First-principles data

| compound | symmetry | system | method | remark | result |
|---|---|---|---|---|---|
| gaseous GaHF | - | name: fluorohydridogallium | ωB97M-V//ωB97X-D3(BJ) | - | Ga 4p contribution to the orbital from which the electron is removed in vertical ionisation 32 %; Ga 4s contribution to the orbital from which the electron is removed in vertical ionisation 32 %; H 1s contribution to the orbital from which the electron is removed in vertical ionisation 20 %; F 2p contribution to the orbital from which the electron is removed in vertical ionisation 8 %; fraction of the vertically ionized orbital outside the occupied free-atom shells 7 %; RMS radius of the orbital vacated by vertical ionization 1.7 Å |
| 3C-silicon carbide | F-43m, cubic | point defect Hᵢ, in its lowest form at each charge | r²SCAN | not checked against measurements | transition level ε(1−/1+) measured from the VBM 1.30 eV; linear pressure coefficient of ε(+1/-1) − E_VBM 1 meV/GPa; d[E_C − ε(+1/-1)]/dP -4 meV/GPa |
| clean anatase TiO₂(101) surface | - | ordered monolayer of the thiol C11H22S (R-SH → RS* + H*, R = undec-10-enyl, H* on a surface anion), 3.45 molecules per nm², 2 per cell | optB88-vdW on rev-vdW-DF2 geometries | this kind of calculation missed its lab check; such changes were mostly too negative; protons moved, so the layer isn't quite the equation's product | surface-dipole contribution to the work function change on coating (vacuum-level step, no band bending) -1.36 eV |
| Si-terminated fluorite CoSi₂(111) joined to a like-terminated fluorite CoSi₂(111) slab through 11.4 × 10¹⁴ atoms cm⁻² of nitrogen | - | listed from the bottom up, close-packed rows parallel, the two leads twinned | r²SCAN | an idealized interface; a lower structure may exist | mean net Bader charge on interlayer N -2.35 e; shortest nitrogen-silicon distance 1.71 Å; shortest nitrogen-cobalt distance 2.07 Å |
| a-InGaZnO₄ | - | Ga atom (bonded to 5 O; to 4 O without the defect; 2.45 Å from the defect) at interstitial H (charge -1; as a hydroxyl; nearest metals Ga at 2.4 Å, Ga at 2.6 Å, Zn at 2.9 Å, In at 2.9 Å and Zn at 3.0 Å) | HSE06 on r2SCAN geometries | such values missed their lab check; a learned potential made the glass; it may ionize in a larger cell; metals trap two of the electrons, and in HSE06 such forms are almost never as stable as charge +1; includes a lasting rearrangement of the glass | quadrupole interaction constant C_Q of the ⁷¹Ga nucleus -20.9 MHz |
| Al4Ca | I4/mmm | stoichiometric crystal | r2SCAN + transition-state theory with r2SCAN vibrations | this method missed its lab check on diffusion in compounds; a lower path may exist | activation energy for net-transport (non-tracer) diffusion of Ca in the basal plane at 300 °C 3.08 eV; log10[D_Ca (cm² s⁻¹)] for net mass transport, not tracer diffusion, at 100 °C, ⊥ c -43.5; log10[D_Ca (cm² s⁻¹)] for net mass transport, not tracer diffusion, at 300 °C, ⊥ c -28.9; log10[D_Ca (cm² s⁻¹)] for net mass transport, not tracer diffusion, at 400 °C, ⊥ c -24.9; pre-exponential factor of the net-transport (non-tracer) diffusion coefficient of Ca in the basal plane 0.02 cm²/s; activation volume for net-transport (non-tracer) diffusion of Ca in the basal plane 1.70 atomic volumes |
| Al₀.₇₅Sc₀.₂₅N in the NaCl (B1) structure containing 8.33% lutetium on the metal sites | - | stress-free, one quasi-random Al32Sc12Lu4N48 cell | HSE06 on r2SCAN+rVV10 geometries | not checked against measurements | E_VBM − E_VBM(wurtzite), aligned at the anions 1.20 eV; conduction band edge position relative to the wurtzite conduction band edge, aligned at the anions -1.09 eV |
| step in which adsorbed Ta(CH₃)₃Cl₂ and adsorbed AlI₃ react to give adsorbed Ta(CH₃)₃Cl and adsorbed AlClI₃ on Al-terminated Al₃Ta(110) | - | - | optB88-vdW//rev-vdW-DF2 | the same calculation in rev-vdW-DF2 missed its lab check; an adsorbed state has a lower form, perhaps behind a barrier; no saddle was found on the path; further bonds break past the saddle | proposed-path barrier height with the reactants adsorbed far apart as the zero of energy 0.63 eV |
| a free-standing (101) film of 4 cation layers cut from polar orthorhombic (Pca21) ZrO2 | - | polar axis c, 1×2 cell, with 1 × (O²⁻ added on the positive face and O²⁻ taken off on the negative face) per 74 Å² cell | r2SCAN on r2SCAN+rVV10 geometries | not checked against measurements; it may have no barrier to the lower form; only metastable | surface energy γ (mean of both faces) 1.68 J m-2; excess energy over the monoclinic bulk crystal (space group P21/c) 1023.6 meV per cation; reaction energy per pair of charges placed on the surfaces, relative to the clean slab (negative if favourable) -0.544 eV; E_vac at the face with positive polarisation charge referenced to E_vac at the face with negative polarisation charge -0.03 eV |
| H in place of one Sc atom 0.2 Å below the Al/Sc-terminated Al3Sc(111) surface | - | H sits at the side of the vacancy, whose formation is included | r2SCAN+rVV10 on rescaled rev-vdW-DF2 geometries | the same calculation in rev-vdW-DF2 missed its lab check on pure metals | substitution energy (H taken from gaseous ½ H2, Sc returned to solid Sc) 2.34 eV; segregation energy E_seg with respect to the same type of site at a depth of 4.9 Å (negative if this site is favoured) -0.77 eV |
| AlN (aluminum nitride) | - | point defect V_Al, charge 0, spin 3/2, about C3v symmetry, nucleus: Al with 4 N at 1.86 to 1.89 Å, 1.86 Å from the atom with the most spin, mean of 6 alike | r2SCAN on HSE06 geometries | the isotropic part lacks core polarization | ²⁷Al isotropic hyperfine coupling constant -8.44 MHz; axial hyperfine coupling constant b of ²⁷Al with A∥ = a + 2b 0.33 MHz |
| amorphous Al₂O₃ with 7.2 OH per 100 Å² of surface | - | full inhibitor layer of CF3C2H4SH (bound by CF3C2H4SH + OH* → C3H4SF3* + H2O), 1.11 nm² cell, 2.7 molecules per nm² | r2SCAN+rVV10 | this method missed its lab check on layers' densities and losses; one patch of a glass that a learned potential made; the full layer is unfavourable at 200 °C and 100 Pa; the slab has a lower form | layer-averaged reaction energy per molecule 0.00 eV; adsorption reaction energy of the weakest-bound molecule in the layer (negative = exothermic) 0.18 eV |
| CH₃ adsorbed on the Al/Rh-terminated RhAl(110) surface | - | - | detailed balance with unit sticking on RPBE//rev-vdW-DF2 | the same calculation in rev-vdW-DF2 missed its lab check on binding energies | log10 of the desorption rate constant in s⁻¹ at 200 °C 2.9; log10 of the desorption rate constant in s⁻¹ at 300 °C 5.2; log10 of the desorption rate constant in s⁻¹ at 400 °C 6.8 |
| CH2CHCHCO adsorbed on Rh(111) | - | - | optB88-vdW//rev-vdW-DF2 | the same calculation in rev-vdW-DF2 missed its lab check on binding energies | harmonic Gibbs free energy of adsorption at 10 Pa and 200 °C -1.37 eV; harmonic Gibbs free energy of adsorption at 10 Pa and 300 °C -1.06 eV; harmonic Gibbs free energy of adsorption at 10 Pa and 400 °C -0.75 eV |
| clean TiN (100) facet | - | MoF6 adsorbed, 1.16 nm² cell | transition-state theory on optB88-vdW//r2SCAN+rVV10 | not checked against measurements; a structure isn't fully relaxed | Arrhenius activation energy of molecular desorption at 250 °C 4.25 eV; log10(k_des/s⁻¹) for molecular desorption at 150 °C -32.5; log10(k_des/s⁻¹) for molecular desorption at 250 °C -22.8; log10(k_des/s⁻¹) for molecular desorption at 350 °C -16.2; log10(k_des/s⁻¹) for molecular desorption at 450 °C -11.5 |
| SiO₂ (amorphous, surface OH: 4.1 nm⁻²) | - | band of the Hf-N stretch of N bonded to two C and Hf (mixed with the skeletal bend at N bonded to two C and Hf; the lower in wavenumber of 2 such; 2 modes per cell) at the reacting site before the step O-H* + O-Hf(NEtMe)3* → (O)2Hf(NEtMe)2* + HNEtMe (earlier: Hf(NEtMe)4 binds at O-H and loses NEtMe as HNEtMe), 1.5 nm² cell | r2SCAN+rVV10 | such values missed their lab check in r2SCAN+rVV10; one small patch, and a learned potential made the glass | lower end of the band's harmonic frequency range 513 cm⁻¹; upper end of the band's harmonic frequency range 524 cm⁻¹ |